Calculated properties

Task: estimate the MS2 result for the neutral point defect v(Ge) (site 6 of 7) in ordered Ge0.7Si0.3 [P1] (30-atom simulation cell) (remark: doubtful).
Answer: net spin magnetic moment per cell 0.181 Bohr magnetons and highest spin magnetic moment among all atomic sites 0.014 Bohr magnetons

Q: What does PBEsol give for GaInAlN3 [C2/m]?
A: The V/N is 10 Å³/atom.